Calculated properties

We ran DFT-PBEsol on In2Ga3BP6 (Pmm2) and found that its mean atomic volume is 20.1 Å^3/atom.